Relaxed structures from a DFT study of S on Zn's site at the perfect screw dislocation in ZnS (F-43m)

They can include metastable forms and reference structures, such as a clean host or a free molecule. Learned potentials proposed many of the starting structures, and made any amorphous part.

The defect in the dipole's cell (S289Zn287, charge +1, net moment 1 μB), relaxed in r2SCAN:
576
Lattice="20.1315 -18.6379 1.9058 19.5898 18.6379 -1.9058 0 0 15.2456" pbc="T T T"
S 11.77 8.879 -0.829
Zn 27.187 9.742 -0.755
S 16.173 5.778 -0.578
S 22.784 5.85 -0.569
S 24.984 8.963 -0.611
Zn 13.97 9.644 -0.583
Zn 18.367 6.576 -0.522
S 18.371 8.909 -0.486
Zn 20.565 9.707 -0.492
S 13.977 11.974 -0.455
Zn 22.749 12.834 -0.412
S 20.555 12.037 -0.348
Zn 16.166 12.776 -0.33
S 22.703 15.162 -0.182
S 16.142 15.102 -0.062
Zn 18.319 15.913 -0.073
S 1.892 -0.38 0.176
Zn 4.072 0.428 0.221
Zn 37.218 0.372 0.267
Zn 11.904 -2.745 0.382
S 35.023 -0.428 0.363
S 8.47 -0.35 0.408
S 4.04 2.752 0.445
Zn 30.615 0.353 0.632
Zn 6.229 3.534 0.619
Zn 32.752 3.47 0.626
S 6.229 5.862 0.671
S 30.542 2.678 0.796
S 32.719 5.797 0.774
Zn 8.438 6.589 0.9
Zn 28.303 6.611 0.991
Zn 9.787 -5.76 1.127
S 28.341 -0.298 1.146
S 10.661 2.675 1.067
Zn 26.094 3.509 1.124
S 28.29 8.94 1.121
Zn 10.68 9.562 1.095
Zn 29.672 -5.94 1.154
Zn 10.635 0.348 1.156
S 12.867 5.76 1.162
S 26.1 5.834 1.166
S 7.588 -6.562 1.313
Zn 12.872 3.425 1.276
Zn 15.066 6.541 1.319
Zn 21.668 6.615 1.343
S 15.072 8.874 1.328
Zn 23.87 9.736 1.314
S 9.796 -3.43 1.361
S 17.283 2.685 1.432
S 23.896 2.752 1.363
Zn 19.472 3.487 1.449
S 19.476 5.817 1.386
S 21.673 8.945 1.403
Zn 17.266 9.671 1.425
Zn 28.048 -2.496 1.492
S 15.114 -0.459 1.548
Zn 23.857 0.435 1.54
S 23.861 12.066 1.471
Zn 5.296 -2.665 1.643
Zn 17.295 0.355 1.615
S 17.262 12.001 1.567
Zn 19.451 12.805 1.578
S 21.696 -0.379 1.651
S 19.416 15.132 1.81
Zn 21.598 15.94 1.758
S 29.851 -3.725 1.875
Zn 31.947 -2.75 1.93
S 19.594 -3.516 2.007
S 26.092 -3.481 1.967
Zn 15.227 -2.763 2.045
Zn 21.755 -2.698 1.975
S 5.175 -0.359 2.108
S 38.328 -0.406 2.143
Zn 0.792 0.4 2.105
Zn 19.774 -15.146 2.322
S 17.497 -6.638 2.333
S 24.118 -6.572 2.339
Zn 19.682 -5.84 2.266
S 13.062 -3.559 2.294
Zn 7.344 0.448 2.318
Zn 33.905 0.352 2.312
S 17.579 -15.94 2.37
S 19.755 -12.817 2.426
Zn 21.95 -12.025 2.439
S 21.941 -9.693 2.419
Zn 17.52 -8.965 2.439
Zn 26.324 -5.818 2.429
Zn 15.337 -12.073 2.526
Zn 24.137 -8.908 2.491
Zn 13.093 -5.872 2.543
S 31.702 -0.465 2.482
S 33.854 2.681 2.505
S 7.341 2.764 2.536
S 15.323 -9.746 2.572
S 28.575 -9.713 2.702
Zn 29.434 3.488 2.742
Zn 31.616 6.593 2.707
S 9.551 5.799 2.838
Zn 10.901 -8.915 2.858
Zn 9.545 3.465 2.932
S 29.412 5.815 2.868
S 30.859 -6.769 3.025
S 10.893 -6.584 2.985
S 27.211 2.769 3.025
S 11.784 8.832 3.027
Zn 27.159 0.47 3.11
Zn 11.77 6.508 3.063
Zn 24.986 6.626 3.094
Zn 27.186 9.742 3.054
S 11.798 -0.52 3.206
S 13.974 2.646 3.214
S 16.171 5.778 3.239
S 22.786 5.85 3.238
S 24.986 8.956 3.193
Zn 13.974 9.627 3.238
Zn 6.471 -5.786 3.252
Zn 16.168 3.443 3.323
Zn 22.777 3.526 3.274
Zn 18.365 6.576 3.292
S 18.368 8.909 3.331
Zn 20.562 9.707 3.322
Zn 33.019 -5.908 3.372
Zn 8.584 -2.62 3.42
S 25.005 -0.341 3.44
Zn 13.975 0.305 3.411
S 20.59 2.726 3.361
S 13.985 11.954 3.37
Zn 22.745 12.834 3.403
S 6.418 -3.451 3.502
S 18.414 -0.413 3.549
Zn 20.587 0.401 3.541
S 20.552 12.037 3.471
Zn 16.167 12.769 3.489
S 22.702 15.163 3.638
S 33.073 -3.589 3.747
Zn 18.33 15.912 3.747
Zn 35.219 -2.75 3.788
Zn 25.008 -2.645 3.84
S 16.16 15.095 3.765
S 22.872 -3.485 3.901
Zn 18.495 -2.731 3.891
S 16.33 -3.546 3.97
S 1.899 -0.379 3.987
Zn 4.077 0.431 4.032
Zn 37.217 0.373 4.077
S 20.879 -15.913 4.216
S 20.803 -6.603 4.186
Zn 16.39 -5.867 4.234
Zn 22.991 -5.814 4.215
Zn 11.905 -2.744 4.195
S 8.469 -0.35 4.222
S 35.027 -0.436 4.171
Zn 16.468 -15.171 4.295
Zn 23.069 -15.115 4.261
S 23.057 -12.786 4.349
Zn 18.644 -12.055 4.337
S 18.632 -9.725 4.343
Zn 20.826 -8.935 4.316
S 4.043 2.754 4.257
S 16.445 -12.843 4.416
S 25.253 -9.672 4.416
S 14.203 -6.65 4.438
S 27.472 -6.58 4.401
Zn 6.232 3.537 4.431
Zn 32.746 3.467 4.44
Zn 25.254 -12.006 4.467
Zn 14.215 -8.974 4.491
Zn 30.593 0.349 4.469
S 6.231 5.865 4.482
Zn 27.462 -8.928 4.573
S 30.538 2.678 4.609
S 32.72 5.796 4.586
S 12.008 -9.716 4.733
Zn 8.441 6.594 4.712
Zn 28.304 6.619 4.801
Zn 29.706 -6.016 4.873
Zn 9.788 -5.761 4.938
S 29.895 -3.702 4.871
S 10.661 2.675 4.883
S 28.292 8.948 4.932
Zn 10.667 9.615 4.9
S 28.325 -0.284 4.987
Zn 10.634 0.347 4.97
Zn 26.083 3.544 4.958
S 12.869 5.757 4.999
S 26.096 5.863 4.987
S 7.588 -6.562 5.123
Zn 12.873 3.423 5.098
Zn 15.068 6.541 5.138
Zn 23.874 9.732 5.121
S 9.798 -3.43 5.172
S 17.287 2.685 5.245
S 23.895 2.759 5.177
S 19.48 5.816 5.198
Zn 21.674 6.612 5.155
S 15.071 8.873 5.157
S 21.677 8.942 5.213
Zn 17.264 9.671 5.244
Zn 23.878 0.442 5.345
Zn 19.477 3.487 5.263
S 23.863 12.063 5.281
Zn 28.103 -2.497 5.37
S 15.117 -0.457 5.363
Zn 17.299 0.356 5.434
S 17.253 12.001 5.393
Zn 19.443 12.805 5.396
Zn 5.295 -2.662 5.458
S 21.712 -0.376 5.455
S 19.405 15.132 5.64
Zn 21.589 15.94 5.578
Zn 31.907 -2.794 5.672
S 19.602 -3.513 5.811
S 26.136 -3.473 5.799
Zn 21.762 -2.695 5.778
Zn 15.231 -2.761 5.861
S 5.176 -0.355 5.922
S 38.336 -0.405 5.95
Zn 0.798 0.403 5.914
Zn 19.772 -15.144 6.134
S 17.501 -6.636 6.143
S 24.125 -6.567 6.149
Zn 19.685 -5.838 6.076
S 13.065 -3.556 6.107
Zn 33.888 0.333 6.115
Zn 7.345 0.454 6.131
S 17.577 -15.94 6.18
S 19.753 -12.815 6.237
S 21.942 -9.689 6.23
Zn 15.337 -12.073 6.338
Zn 21.949 -12.022 6.251
Zn 17.521 -8.964 6.25
Zn 24.139 -8.907 6.302
Zn 26.333 -5.825 6.251
S 31.69 -0.501 6.29
S 33.849 2.667 6.314
S 7.344 2.772 6.349
S 15.325 -9.746 6.383
Zn 13.095 -5.869 6.355
S 28.574 -9.707 6.517
Zn 29.427 3.496 6.55
Zn 31.617 6.596 6.517
Zn 10.903 -8.911 6.669
Zn 9.547 3.479 6.745
S 9.551 5.816 6.654
S 29.412 5.822 6.678
S 30.82 -6.702 6.819
S 10.895 -6.58 6.797
S 27.205 2.783 6.847
S 11.759 8.89 6.849
Zn 27.149 0.481 6.933
Zn 11.761 6.553 6.879
Zn 24.983 6.638 6.915
Zn 27.188 9.747 6.865
S 11.798 -0.518 7.019
S 13.976 2.646 7.031
S 24.986 8.965 7.008
Zn 6.471 -5.785 7.062
Zn 16.17 3.444 7.135
Zn 22.783 3.521 7.094
S 16.176 5.778 7.054
S 22.789 5.847 7.052
Zn 18.37 6.576 7.103
S 18.374 8.908 7.143
Zn 13.963 9.648 7.054
Zn 20.567 9.706 7.132
Zn 33.003 -5.898 7.169
Zn 8.585 -2.616 7.232
Zn 13.974 0.306 7.224
S 20.596 2.722 7.174
S 13.947 11.979 7.193
Zn 22.748 12.833 7.212
S 6.419 -3.449 7.314
S 25 -0.343 7.254
S 20.555 12.036 7.281
Zn 16.139 12.774 7.305
S 18.429 -0.413 7.361
Zn 20.61 0.396 7.357
S 22.703 15.162 7.45
S 33.022 -3.584 7.527
Zn 35.179 -2.76 7.585
S 16.096 15.101 7.591
Zn 18.283 15.908 7.566
S 22.862 -3.487 7.702
Zn 18.513 -2.731 7.706
Zn 24.997 -2.646 7.664
S 16.343 -3.543 7.782
S 1.897 -0.377 7.801
Zn 4.076 0.434 7.845
Zn 37.224 0.371 7.879
S 20.882 -15.91 8.026
S 20.8 -6.604 7.995
Zn 16.395 -5.864 8.045
Zn 22.988 -5.814 8.027
Zn 11.905 -2.742 8.007
S 35.037 -0.439 7.965
S 8.47 -0.346 8.034
Zn 16.462 -15.177 8.106
Zn 23.072 -15.111 8.072
Zn 18.642 -12.057 8.149
Zn 20.825 -8.935 8.128
S 4.045 2.758 8.068
S 16.443 -12.847 8.228
S 23.06 -12.781 8.16
S 18.631 -9.727 8.154
S 25.255 -9.664 8.227
S 14.208 -6.647 8.249
S 27.468 -6.56 8.213
Zn 6.234 3.546 8.243
Zn 32.747 3.468 8.246
Zn 25.257 -11.998 8.278
Zn 14.218 -8.971 8.302
Zn 30.565 0.348 8.265
S 6.236 5.876 8.293
Zn 27.461 -8.904 8.385
S 30.537 2.682 8.411
S 32.721 5.798 8.395
S 12.01 -9.712 8.544
S 29.836 -3.57 8.502
Zn 8.443 6.621 8.525
Zn 28.304 6.625 8.611
Zn 9.789 -5.757 8.748
Zn 29.679 -5.848 8.651
S 10.662 2.683 8.694
S 28.293 8.954 8.743
Zn 10.639 9.711 8.714
S 28.31 -0.294 8.798
Zn 10.635 0.354 8.781
Zn 26.085 3.549 8.778
S 12.868 5.776 8.803
S 26.096 5.868 8.805
S 7.59 -6.558 8.934
Zn 12.872 3.437 8.906
Zn 15.069 6.549 8.947
Zn 23.876 9.735 8.936
S 9.798 -3.427 8.983
S 23.904 2.75 8.997
S 19.483 5.816 9.009
Zn 21.675 6.614 8.965
S 15.071 8.883 8.963
S 21.68 8.943 9.024
S 17.288 2.684 9.054
Zn 19.476 3.486 9.071
Zn 17.267 9.674 9.051
S 23.866 12.065 9.092
S 15.118 -0.459 9.171
Zn 17.299 0.354 9.238
Zn 23.908 0.426 9.185
S 17.251 12.004 9.196
Zn 19.443 12.804 9.202
Zn 5.295 -2.661 9.27
Zn 28.07 -2.53 9.311
S 21.732 -0.378 9.276
Zn 31.788 -2.777 9.442
S 19.395 15.131 9.441
Zn 21.582 15.939 9.384
S 19.622 -3.509 9.627
S 26.064 -3.476 9.609
Zn 21.797 -2.7 9.61
Zn 15.231 -2.763 9.668
S 5.176 -0.354 9.734
Zn 0.789 0.399 9.727
S 38.323 -0.407 9.764
Zn 19.775 -15.144 9.943
Zn 19.691 -5.834 9.89
S 13.065 -3.556 9.916
Zn 33.927 0.357 9.898
Zn 7.345 0.458 9.942
S 17.581 -15.94 9.988
S 19.755 -12.815 10.048
S 21.94 -9.691 10.042
S 17.506 -6.633 9.954
S 24.106 -6.573 9.963
Zn 26.301 -5.801 10.045
Zn 15.338 -12.071 10.149
Zn 21.95 -12.023 10.063
Zn 17.524 -8.961 10.062
Zn 24.134 -8.906 10.114
S 31.738 -0.453 10.059
S 33.865 2.688 10.119
S 15.327 -9.744 10.194
Zn 13.097 -5.868 10.165
S 7.345 2.777 10.159
S 28.569 -9.675 10.333
Zn 29.443 3.509 10.347
Zn 31.621 6.603 10.325
Zn 10.904 -8.908 10.479
S 9.553 5.826 10.46
S 29.415 5.832 10.487
S 10.896 -6.577 10.607
S 30.753 -6.575 10.646
Zn 9.548 3.487 10.554
S 11.756 8.922 10.634
Zn 27.165 0.502 10.693
S 27.223 2.793 10.67
Zn 11.759 6.578 10.678
Zn 24.983 6.638 10.731
Zn 27.189 9.745 10.679
S 11.799 -0.518 10.828
S 13.978 2.646 10.835
S 24.987 8.965 10.823
Zn 6.474 -5.784 10.874
Zn 16.171 3.444 10.943
Zn 22.775 3.527 10.896
S 16.178 5.778 10.86
S 22.787 5.852 10.864
Zn 18.371 6.576 10.913
S 18.376 8.908 10.95
Zn 13.965 9.663 10.856
Zn 20.569 9.706 10.942
Zn 32.963 -5.863 10.994
Zn 8.586 -2.615 11.042
Zn 13.976 0.306 11.032
S 20.591 2.723 10.983
S 13.948 11.998 10.987
Zn 22.75 12.833 11.022
S 6.421 -3.449 11.125
S 25.051 -0.365 11.087
S 20.557 12.035 11.087
Zn 16.146 12.782 11.108
S 18.42 -0.414 11.167
Zn 20.596 0.396 11.155
S 22.702 15.162 11.254
S 32.88 -3.539 11.353
Zn 35.088 -2.749 11.405
S 16.084 15.109 11.375
Zn 18.278 15.91 11.364
S 22.907 -3.471 11.533
Zn 18.504 -2.733 11.506
S 16.337 -3.545 11.589
Zn 25.11 -2.701 11.612
S 1.893 -0.379 11.612
Zn 4.073 0.432 11.656
Zn 37.211 0.367 11.695
S 20.881 -15.912 11.837
S 20.805 -6.599 11.81
Zn 11.906 -2.742 11.818
S 29.004 -2.218 11.765
S 35.014 -0.429 11.784
S 8.47 -0.346 11.843
Zn 16.476 -15.166 11.914
Zn 23.071 -15.111 11.883
Zn 20.83 -8.929 11.941
Zn 16.394 -5.865 11.854
Zn 22.993 -5.794 11.85
S 4.045 2.757 11.88
S 16.45 -12.838 12.038
S 23.063 -12.781 11.971
Zn 18.649 -12.051 11.96
S 18.636 -9.722 11.966
S 25.256 -9.658 12.04
S 27.429 -6.525 12.03
Zn 30.744 0.44 12.023
Zn 25.259 -11.993 12.09
Zn 14.219 -8.969 12.112
S 14.207 -6.646 12.059
Zn 6.233 3.546 12.054
Zn 32.782 3.498 12.055
S 6.238 5.877 12.105
Zn 27.453 -8.875 12.201
S 30.567 2.733 12.22
S 32.73 5.818 12.207
Zn 8.445 6.621 12.335
S 12.011 -9.708 12.354
Zn 28.304 6.617 12.426
Zn 29.602 -5.822 12.51
S 28.475 -0.319 12.544
S 10.662 2.681 12.501
Zn 10.646 9.709 12.514
Zn 9.789 -5.758 12.56
Zn 10.635 0.353 12.59
Zn 26.072 3.543 12.587
S 12.87 5.77 12.593
S 26.096 5.859 12.619
S 28.292 8.946 12.557
S 7.59 -6.559 12.747
Zn 12.873 3.433 12.709
Zn 23.873 9.735 12.749
S 9.798 -3.428 12.795
S 23.889 2.759 12.8
S 19.48 5.815 12.82
Zn 15.069 6.55 12.751
Zn 21.672 6.614 12.778
S 15.073 8.884 12.76
S 21.677 8.943 12.837
Zn 23.875 0.439 12.944
S 17.287 2.683 12.865
Zn 19.475 3.485 12.882
Zn 17.268 9.675 12.856
S 23.864 12.065 12.904
S 15.117 -0.46 12.981
Zn 17.298 0.353 13.048
S 17.258 12.006 12.995
Zn 19.449 12.805 13.008
Zn 5.295 -2.663 13.078
S 21.707 -0.379 13.073
S 19.402 15.133 13.236
Zn 21.587 15.939 13.189
S 29.631 -3.491 13.271
Zn 31.868 -2.765 13.344
S 19.597 -3.514 13.432
Zn 21.763 -2.705 13.389
S 26.262 -3.393 13.485
Zn 15.231 -2.764 13.479
S 5.175 -0.357 13.543
Zn 0.786 0.397 13.538
S 38.318 -0.407 13.576
Zn 19.686 -5.838 13.698
S 13.065 -3.558 13.728
Zn 33.921 0.357 13.738
S 17.578 -15.942 13.801
Zn 19.773 -15.146 13.755
S 17.5 -6.634 13.766
S 24.117 -6.568 13.777
Zn 7.344 0.452 13.752
S 19.756 -12.817 13.859
Zn 21.951 -12.022 13.873
S 21.944 -9.691 13.854
Zn 17.525 -8.96 13.873
Zn 24.14 -8.897 13.928
Zn 26.278 -5.664 13.855
S 31.719 -0.454 13.899
S 33.861 2.686 13.937
Zn 15.348 -12.062 13.96
S 15.328 -9.738 14.006
Zn 13.095 -5.87 13.977
S 7.342 2.77 13.97
S 28.574 -9.672 14.137
Zn 31.613 6.591 14.141
Zn 29.438 3.479 14.175
Zn 10.903 -8.911 14.292
S 9.552 5.812 14.267
S 29.407 5.805 14.301
S 10.894 -6.58 14.42
S 30.774 -6.562 14.449
S 27.225 2.685 14.424
Zn 9.546 3.475 14.363
Zn 11.764 6.544 14.475
Zn 24.979 6.637 14.541
S 11.798 -0.52 14.638
Zn 27.057 0.384 14.616
S 13.975 2.644 14.642
Zn 6.473 -5.786 14.686
Zn 22.771 3.524 14.712
Zn 32.997 -5.869 14.811
Zn 13.974 0.304 14.842
S 20.587 2.722 14.796
Zn 16.168 3.444 14.753
S 6.42 -3.451 14.935
Zn 8.586 -2.618 14.852
S 24.928 -0.379 14.878
S 18.418 -0.415 14.981
Zn 20.595 0.395 14.965
S 32.971 -3.552 15.204
Zn 24.967 -2.728 15.198
Zn 35.157 -2.743 15.227
S 22.82 -3.502 15.338
Zn 18.502 -2.733 15.321
S 16.334 -3.546 15.403
S 20.879 -15.914 15.649
S 20.79 -6.612 15.622
Zn 22.977 -5.821 15.645
Zn 16.475 -15.169 15.728
Zn 23.069 -15.114 15.694
Zn 20.824 -8.94 15.75
Zn 16.391 -5.867 15.667
S 23.061 -12.783 15.782
Zn 18.646 -12.057 15.771
S 18.63 -9.728 15.777
S 27.472 -6.546 15.829
S 16.448 -12.842 15.851
Zn 25.258 -11.998 15.902
S 25.259 -9.663 15.852
Zn 14.214 -8.974 15.925
S 14.204 -6.65 15.872
Zn 27.46 -8.889 16.012
S 12.006 -9.717 16.167
